Simulation summary

clean (0001) facet of Ru, full inhibitor layer of CF3COOH (bound by CF3COOH → C2O2F3* + ½ H2), supercell area 1.57 nm², surface density 6.3 molecules per nm²
functional: r2SCAN+rVV10
diameter of the widest opening once the most weakly held molecule is removed: 2.1 Å
fraction of the surface covered by the molecules' van der Waals spheres: 0.99
diameter of the widest opening: 0.3 Å
mean height of the molecules' top atoms above the surface: 4.9 Å

amorphous Ga-Zn-O with Ga:Zn = 1:5, O atom (bonded to 1 Ga and 3 Zn; 3.64 Å from the defect) at interstitial H (charge -1; as H on metal; nearest metals Zn at 1.7 Å, Zn at 2.0 Å, Zn at 2.2 Å, Zn at 3.0 Å and Ga at 3.2 Å)
functional: HSE06 on r2SCAN geometries
remark: such values missed their lab check; a learned potential made the glass; usually not the lowest form at this charge
quadrupole coupling C_Q of ¹⁷O: 2.99 MHz

a-Al2O3 with a surface OH coverage of 7.2 per nm², reaction [C6H5S]* + Mo(CO)6 → [C6H5S]Mo(CO)5* + CO at a full inhibitor layer of benzenethiol (bound by PhSH + OH* → C6H5S* + H2O; 2.7 per nm²), less one molecule per cell,, supercell area 1.11 nm², p_gas = 10 Pa
functional: transition-state theory on rev-vdW-DF2//r2SCAN+rVV10
remark: not checked against measurements; one patch of a glass that a learned potential made; the slab has a lower form; with estimated vibrations
log10 of the net rate per site in s⁻¹, ignoring competing reactions (150 °C): -7.1
log10 of the net rate per site in s⁻¹, ignoring competing reactions (250 °C): -5.9
log10 of the net rate per site in s⁻¹, ignoring competing reactions (350 °C): -5.0

gaseous pentacarbonyliron (Fe(CO)5), Fe atom (bonded to 5 C), isolated-molecule calculation
functional: r2SCAN on r2SCAN+rVV10 geometries
Bader charge of Fe (ground state): 0.73 e
Bader charge of Fe (with the core hole, counting its charge): 0.69 e